DFT results

crystal & system & theory & Bader charge of Tb (average) [e] & Bader charge of Hf (average) [e] & Bader charge of Zr (average) [e] & Bader charge of O (average) [e] \\
\hline
polar orthorhombic (Pca21) Hf0.5Zr0.5O2 with Tb on 12.5% of the cation sites and compensating vacancies on 3.12% of the O sites & stress-free, one quasi-random Hf14Zr14Tb4O62 cell & r2SCAN+rVV10 & 2.20 & 2.72 & 2.68 & -1.36 \\